First-principles data

We ran r²SCAN+rVV10 on an m-Hf0.5Zr0.5O2 (-111) slab in vacuum (P21/c, 6 cation layers) (alternating Hf and Zr planes, bare surfaces) (remark: not checked against measurements) and found that its average bond length d_avg in cation layer 1 from the surface (mean of both sides of the slab) is 2.115 Å, its average bond length d_avg in cation layer 2 from the surface (mean of both sides of the slab) is 2.134 Å and its average bond length d_avg in cation layer 3 from the surface (mean of both sides of the slab) is 2.133 Å.
We ran r²SCAN+rVV10 on a freestanding (110)-oriented tetragonal ZrO2 (P42/nmc) thin film with a thickness of 5 cation layers (hkl relative to a 3.6 Å × 3.6 Å × 5.2 Å cell, unpassivated, symmetry enforced) (remark: not checked against measurements; keeps its phase only while its symmetry is held) and found that its average bond length d_avg in cation layer 1 from the surface (mean of both sides of the slab) is 2.090 Å, its average bond length d_avg in cation layer 2 from the surface (mean of both sides of the slab) is 2.155 Å and its average bond length d_avg in cation layer 3 from the surface (mean of both sides of the slab) is 2.144 Å.
We ran r²SCAN+rVV10 on a Pca2_1 HfO2 (111) slab in vacuum (5 cation layers) (polar axis c, in-plane lattice relaxed, with areas as cut, with 1 × (OH⁻ added on the positive face and H⁺ added on the negative face) per 45 Å² cell) (remark: not checked against measurements) and found that its mean bond length in cation plane 1 from the P+ surface is 2.131 Å, its mean bond length in cation plane 2 from the P+ surface is 2.123 Å, its mean bond length in cation plane 3 from the P+ surface is 2.121 Å, its mean bond length in cation plane 4 from the P+ surface is 2.120 Å and its mean bond length in cation plane 5 from the P+ surface is 2.099 Å.
When an unsupported 6-cation-layer slab model of the brookite TiO2 (001) surface (orientation given for a 9.2 × 5.4 × 5.1 Å bulk cell, each surface carrying 5 adsorbed H2O per 50 Å²) is calculated with r²SCAN+rVV10 (remark: not checked against measurements; some molecules are loosely bound and turn easily; sensitive to the arrangement of H), the mean metal–ligand bond distance ⟨d⟩ in metal layer 1 numbered from the termination with the higher vacuum level is 1.931 Å, the mean metal–ligand bond distance ⟨d⟩ in metal layer 2 numbered from the termination with the higher vacuum level is 1.943 Å, the mean metal–ligand bond distance ⟨d⟩ in metal layer 3 numbered from the termination with the higher vacuum level is 1.942 Å, the mean metal–ligand bond distance ⟨d⟩ in metal layer 4 numbered from the termination with the higher vacuum level is 1.942 Å, the mean metal–ligand bond distance ⟨d⟩ in metal layer 5 numbered from the termination with the higher vacuum level is 1.944 Å and the mean metal–ligand bond distance ⟨d⟩ in metal layer 6 numbered from the termination with the higher vacuum level is 1.932 Å.